compound  symmetry  method  result  expt.
Li₃AgTe₂  P4̄m2  r2SCAN+rVV10  volumetric mass density 4.59 g/cc; E_hull (compound itself excluded from the hull) 14 meV atom⁻¹  -
ScMoB4  P6/mmm  r2SCAN  volumetric mass density 5.54 g/cc; E_hull (compound itself excluded from the hull) 74 meV atom⁻¹; atomisation energy per atom 6.44 eV/atom; total DOS at the Fermi energy 0.31 per eV per atom  -
BaAu₂Si₂  I4/mmm  r2SCAN  volumetric mass density 9.14 g/cc; E_hull (compound itself excluded from the hull) 59 meV atom⁻¹; atomisation energy per atom 4.10 eV/atom; total DOS at the Fermi energy 0.36 per eV per atom  -
TlBi₃O₄Br₂  Amm2  r2SCAN  volumetric mass density 8.21 g/cc; E_hull (compound itself excluded from the hull) 7 meV atom⁻¹; atomisation energy per atom 3.52 eV/atom  -
scandium oxyiodide (ScOI)  Pmmn  r2SCAN+rVV10  volumetric mass density 4.53 g/cc; E_hull (compound itself excluded from the hull) 26 meV atom⁻¹; atomisation energy per atom 5.65 eV/atom  -
potassium molybdate (K₂MoO₄)  Pnma  r2SCAN  volumetric mass density 3.01 g/cc; E_hull (compound itself excluded from the hull) 14 meV atom⁻¹; atomisation energy per atom 4.94 eV/atom  K2MoO4 (monoclinic, C2/m): density 3.105 g/cm³ (X-ray powder diffraction)
HfSiTe₄  Cmc2₁  r2SCAN+rVV10  volumetric mass density 6.84 g/cc; E_hull (compound itself excluded from the hull) 30 meV atom⁻¹; atomisation energy per atom 4.09 eV/atom  -
ZnH₂C₄O₆  C2  r2SCAN  volumetric mass density 2.42 g/cc; E_hull (compound itself excluded from the hull) 134 meV atom⁻¹; atomisation energy per atom 5.15 eV/atom  -
Heusler PrAg₂In  -  r2SCAN  volumetric mass density 8.66 g/cc; E_hull (compound itself excluded from the hull) -17 meV atom⁻¹; total DOS at the Fermi energy 0.33 per eV per atom  -
La₂YAl  P4/mmm  r2SCAN  volumetric mass density 5.49 g/cc; E_hull (compound itself excluded from the hull) 62 meV atom⁻¹; atomisation energy per atom 4.09 eV/atom; total DOS at the Fermi energy 0.98 per eV per atom  -
LuFeCuGe2  I-4m2  r2SCAN  volumetric mass density 8.99 g/cc; atomisation energy per atom 4.53 eV/atom; total DOS at the Fermi energy 0.445 per eV per atom  -
BiTaO4  C2/c  r2SCAN  volumetric mass density 9.03 g/cc; E_hull (compound itself excluded from the hull) 9 meV atom⁻¹; atomisation energy per atom 6.02 eV/atom  BiTaO4 (phase not stated): density 9.149 g/cm³ (from XRD lattice parameters)
antimony telluride (Sb₂Te₃)  R3m  rev-vdW-DF2  volumetric mass density 6.25 g/cc  Sb2Te3 (R-3m): density 6.44 g/cm³ (298 K)
Rh₂ZrGa  Fm3̄m  r2SCAN  volumetric mass density 9.78 g/cc; E_hull (compound itself excluded from the hull) 41 meV atom⁻¹; total DOS at the Fermi energy 0.91 per eV per atom  -
RaB₂S₄  I422  r2SCAN  volumetric mass density 3.92 g/cc; E_hull (compound itself excluded from the hull) 43 meV atom⁻¹; atomisation energy per atom 4.76 eV/atom  -
CsZnInCl₄  Pnma  r2SCAN+rVV10  volumetric mass density 3.66 g/cc; E_hull (compound itself excluded from the hull) -1 meV atom⁻¹; atomisation energy per atom 3.10 eV/atom  -